{"formula": "Co2Pt3 (001)", "sg": "I4/mmm", "xc": "r²SCAN", "γ_surf [J/m²]": 1.64}
{"formula": "Ba5Bi6O18", "sg": "P321", "xc": "r²SCAN", "net magnetization [μB/atom]": 0.00}
{"formula": "Ti3InO", "sg": "Pm-3m", "xc": "r²SCAN", "remark": "the magnetic order is undecided", "largest atomic magnetic moment [μ_B]": 0.62, "Js [T]": 0.49, "spin polarization ratio at the Fermi energy (absolute value) [%]": 15, "FM stabilisation energy against the most favourable competing order [meV per magnetic atom]": 4}
{"formula": "ErOI", "sg": "P4/ncc", "xc": "r2SCAN+rVV10", "density ρ [g/cm³]": 7.08, "ΔE vs. competing phases [meV atom⁻¹]": 13}
{"formula": "β-indium monoselenide", "xc": "strained cells' stresses (r2SCAN+rVV10)", "input longitudinal modulus for the AMSET calculation [GPa]": 48}
{"formula": "Sr2AgInAsPH2", "sg": "Pmna", "xc": "r²SCAN", "density ρ [g/cm³]": 5.22, "ΔE vs. competing phases [meV atom⁻¹]": 37}
{"formula": "CaAgTeF", "sg": "P4/nmm", "xc": "r2SCAN with the gap of HSE06, with independent particles", "largest principal refractive index at 633 nm": 2.76}
{"formula": "Mg3HfNi8Ga4", "sg": "Pm-3m", "xc": "r²SCAN", "cell volume per atom [Å³/atom]": 12.8}
{"formula": "Ac4As3", "sg": "Pm-3m", "xc": "r2SCAN+rVV10", "cell volume per atom [Å³/atom]": 36.3}
{"formula": "BeGaNS", "sg": "Pca21", "xc": "r²SCAN", "density ρ [g/cm³]": 4.09, "ΔE vs. competing phases [meV atom⁻¹]": 27, "E_coh per atom [eV/atom]": 4.53}
{"formula": "Te2SO7", "sg": "Pmn21", "xc": "r2SCAN, of the electrons alone, at long wavelengths", "birefringence Δn": 0.027, "index of refraction": 1.950}
{"formula": "tin disulfide (SnS2)", "sg": "Fd-3m", "xc": "AMSET without the carriers' screening of phonons (r2SCAN's bands fitted to HSE06's, with spin-orbit coupling)", "relative contribution of polar optical phonons to hole scattering in the pure crystal at 900 K [%]": 91, "AMSET peak σS² along the most favorable axis divided by σS² along the least favorable axis at equal p-type doping and 900 K": 1.0, "p-type PF_max (AMSET, best axis, 900 K) [μW/(cm K²)]": 17.1, "AMSET electrical conductivity at 900 K for a hole concentration of 10¹⁹ cm⁻³ [S/cm]": 3, "hole mobility at p = 10¹⁹ cm⁻³ and 900 K (AMSET) [cm²/Vs]": 2}